Within LDA, 1T-PtTe$_2$ is found to have an electronic DOS in a window of about ±0.2 eV centered on the Fermi energy of 0.443 states/eV per atom, a Hill shear modulus of 36.63 GPa, a Young's modulus (Voigt–Reuss–Hill average) of 94.02 GPa, an elastic tensor component C$_{11}$ of 158.3 GPa, an elastic tensor component C$_{12}$ of 58.75 GPa and an elastic tensor component C$_{13}$ of 49.93 GPa. the hafnium niobium selenide HfNbSe$_4$ (R$\bar{3}$m) (pressure: 6 GPa) was studied in r2SCAN, where its electronic DOS in a window of about ±0.2 eV centered on the Fermi energy equals 0.665 states/eV per atom. Within PBE, Pt2Ge (P63/mmc) is found to have an electronic DOS in a window of about ±0.2 eV centered on the Fermi energy of 0.562 states/eV per atom. Within PBE, La$_2$In intermetallic (P6$_3$/mmc) is found to have an electronic DOS in a window of about ±0.2 eV centered on the Fermi energy of 1.597 states/eV per atom. ZrHf$_2$Se$_4$Te$_2$ (C2/m) ((100) in-plane biaxial strain of +1.5%) was studied in PBE+D3(BJ) (remark: doubtful), where its electronic DOS in a window of about ±0.2 eV centered on the Fermi energy equals 0.145 states/eV per atom. TiTaAl$_2$ intermetallic (Pmmm) was studied in PBE, where its electronic DOS in a window of about ±0.2 eV centered on the Fermi energy equals 0.637 states/eV per atom and its average band velocity magnitude at E$_F$ equals 4.092 10⁵ m/s. Within optB88-vdW, the ruthenium titanium oxide RuTiO$_4$ (Cmmm) (lattice fixed to that of ZrTiO$_4$) is found to have an electronic DOS in a window of about ±0.2 eV centered on the Fermi energy of 0.634 states/eV per atom and a maximum atom-resolved spin moment of 0.000 Bohr magnetons. the molybdenum tantalum arsenide MoTaAs$_3$ (C2/m) was studied in PW91, where its electronic DOS in a window of about ±0.2 eV centered on the Fermi energy equals 0.427 states/eV per atom. Within PBE, MgSnGe2Sb4 (Cm) (+1.5% uniaxial strain along [010]) is found to have an electronic DOS in a window of about ±0.2 eV centered on the Fermi energy of 0.390 states/eV per atom and a tension-positive uniaxial stress of 1.074 GPa. NiAgCu$_2$ intermetallic (P$\bar{3}$m1) was studied in LDA, where its electronic DOS in a window of about ±0.2 eV centered on the Fermi energy equals 0.510 states/eV per atom, its average band velocity magnitude at E$_F$ equals 5.553 10⁵ m/s and its spin polarisation of the electronic states near the Fermi level equals -8.39 %. FePtSb (P-62m) (at 6 GPa) was studied in LAK, where its electronic DOS in a window of about ±0.2 eV centered on the Fermi energy equals 0.511 states/eV per atom, its spin polarisation of the electronic states near the Fermi level equals -34.63 % and its maximum atom-resolved spin moment equals 2.982 Bohr magnetons. heazlewoodite (Ni$_3$S$_2$) (-0.8% strain applied along the [11$\bar{2}$0] axis) was studied in PBEsol, where its electronic DOS in a window of about ±0.2 eV centered on the Fermi energy equals 0.385 states/eV per atom, its strain energy equals 0.433 meV atom⁻¹ and its tension-positive uniaxial stress equals -1.290 GPa. MoNbSe$_2$Te$_2$ (P$\bar{6}$m2) was studied in SCAN, where its electronic DOS in a window of about ±0.2 eV centered on the Fermi energy equals 0.801 states/eV per atom. Within PBEsol, Ti3In2Ga3 (P-6m2) is found to have an electronic DOS in a window of about ±0.2 eV centered on the Fermi energy of 0.726 states/eV per atom. the calcium zirconium telluride CaZrTe$_3$ (P6$_3$/mmc) was studied in PBEsol (remark: doubtful), where its electronic DOS in a window of about ±0.2 eV centered on the Fermi energy equals 0.454 states/eV per atom. Within r2SCAN, NaMgNdHg (F-43m) (-1% uniaxial strain along [001]) (remark: not the ground state) is found to have an electronic DOS in a window of about ±0.2 eV centered on the Fermi energy of 1.669 states/eV per atom, an average band velocity magnitude at E$_F$ of 1.877 10⁵ m/s, a spin polarisation of the electronic states near the Fermi level of 44.47 %, a maximum atom-resolved spin moment of 3.265 Bohr magnetons, a strain energy of -4.595 meV atom⁻¹ and a tension-positive uniaxial stress of -0.048 GPa. PdAuSn$_2$ intermetallic (P$\bar{3}$m1) was studied in PBEsol, where its electronic DOS in a window of about ±0.2 eV centered on the Fermi energy equals 0.358 states/eV per atom and its average band velocity magnitude at E$_F$ equals 9.466 10⁵ m/s. L12 GaFe$_3$ (Pm$\bar{3}$m) was studied in LDA, where its electronic DOS in a window of about ±0.2 eV centered on the Fermi energy equals 0.757 states/eV per atom, its spin polarisation of the electronic states near the Fermi level equals 6.74 % and its maximum atom-resolved spin moment equals 2.128 Bohr magnetons. Experimentally, GaFe3 (Fm-3m) has an ordered moment of 2.18 μB (for Fe, 298 K, site D). Within PBEsol, Ge$_5$Sn (I$\bar{4}$m2) (remark: doubtful) is found to have an electronic DOS in a window of about ±0.2 eV centered on the Fermi energy of 0.047 states/eV per atom. the platinum palladium nickel germanide Pt$_2$PdNiGe$_4$ (Pm) (-4.5% [001] uniaxial strain, lateral dimensions fixed) was studied in PBE, where its electronic DOS in a window of about ±0.2 eV centered on the Fermi energy equals 0.267 states/eV per atom, its strain energy equals 20.51 meV atom⁻¹ and its tension-positive uniaxial stress equals -9.510 GPa. Within PBEsol, W$_2$HfCN$_2$ (P3m1) (pressure: 9 GPa) is found to have an electronic DOS in a window of about ±0.2 eV centered on the Fermi energy of 0.419 states/eV per atom. CuAl$_3$ intermetallic (P4/mmm) was studied in rSCAN, where its electronic DOS in a window of about ±0.2 eV centered on the Fermi energy equals 0.278 states/eV per atom and its average band velocity magnitude at E$_F$ equals 11.69 10⁵ m/s. Within LDA, the hafnium nitride HfN (P6$_3$/mmc) (pressure: 5 GPa) is found to have an electronic DOS in a window of about ±0.2 eV centered on the Fermi energy of 0.250 states/eV per atom. Sn$_2$CGe (P$\bar{6}$m2) was studied in LDA, where its electronic DOS in a window of about ±0.2 eV centered on the Fermi energy equals 0.660 states/eV per atom, its elastic tensor component C$_{11}$ equals 56.56 GPa, its elastic tensor component C$_{12}$ equals 123.5 GPa, its elastic tensor component C$_{13}$ equals 52.49 GPa, its elastic tensor component C$_{33}$ equals 128.9 GPa and its elastic tensor component C$_{44}$ equals -5.09 GPa. Within PBE, Ge$_2$SiC (Pmm2) (-2% strain applied along the [010] axis) is found to have an electronic DOS in a window of about ±0.2 eV centered on the Fermi energy of 0.238 states/eV per atom, an average band velocity magnitude at E$_F$ of 9.089 10⁵ m/s, a strain energy of 3.295 meV atom⁻¹ and a tension-positive uniaxial stress of -3.036 GPa. NbHfLaNaO$_6$ (F$\bar{4}$3m) was studied in PBE, where its electronic DOS in a window of about ±0.2 eV centered on the Fermi energy equals 0.278 states/eV per atom. Zr$_2$CSi (R$\bar{3}$m) (pressure: 2 GPa) was studied in LAK, where its electronic DOS in a window of about ±0.2 eV centered on the Fermi energy equals 0.323 states/eV per atom. Within RPBE, MoNbS4 (P-6m2) is found to have an electronic DOS in a window of about ±0.2 eV centered on the Fermi energy of 0.428 states/eV per atom. the hafnium titanium vanadium nitride HfTi$_2$V$_2$N$_5$ (R$\bar{3}$m) (+0.8% strain applied along the [0001] axis) was studied in LDA, where its electronic DOS in a window of about ±0.2 eV centered on the Fermi energy equals 0.508 states/eV per atom. Cu$_2$MnSn intermetallic (Ama2) (+1.5% [100] uniaxial strain, lateral dimensions fixed) was studied in PBEsol (remark: not the ground state), where its electronic DOS in a window of about ±0.2 eV centered on the Fermi energy equals 0.716 states/eV per atom, its spin polarisation of the electronic states near the Fermi level equals -33.81 %, its maximum atom-resolved spin moment equals 2.796 Bohr magnetons, its strain energy equals 1.778 meV atom⁻¹ and its tension-positive uniaxial stress equals 2.407 GPa. Measurements on unstrained Cu2MnSn (Heusler, Fm-3m) find an ordered moment of 4.1 μB (for Mn). Within WC, the tungsten niobium silicide WNbSi$_4$ (Cmmm) is found to have an electronic DOS in a window of about ±0.2 eV centered on the Fermi energy of 0.263 states/eV per atom. Pb2GaVO6 (P4/mmm) (at 8 GPa) was studied in PBE (remark: doubtful: the k-mesh, or the interpolation on it, may be too coarse), where its electronic DOS in a window of about ±0.2 eV centered on the Fermi energy equals 0.051 states/eV per atom.